DFT results

When ZnAg2GeTe4 in I-4 is calculated with r2SCAN, the E_form is -0.22 eV/atom.